Computed values

Compound	Case	Method	Remark	Out-of-plane polar cation-anion offset in cation plane 2 [Å]	Out-of-plane polar cation-anion offset in cation plane 3 [Å]	Out-of-plane polar cation-anion offset in cation plane 4 [Å]	Out-of-plane polar cation-anion offset in cation plane 5 [Å]	Out-of-plane polar cation-anion offset in cation plane 6 [Å]	Out-of-plane polar cation-anion offset in cation plane 7 [Å]
a shorted capacitor of polar (Pca21) Hf0.5Zr0.5O2 (001) between Ti-ended TiN(111) electrodes	8 cation planes thick, ordered alloy, rock-salt TiN strained to fit the film, abrupt single-domain model, polarization counted from cubic fluorite, with 1/2 O removed and 1/2 N added for each outermost cation at its top interface, polarized away from the top interface, planes counted from the interface that the polarization points away from	r2SCAN+rVV10	not checked against measurements; the film became distorted at an interface	0.24	0.26	0.26	0.25	0.25	0.17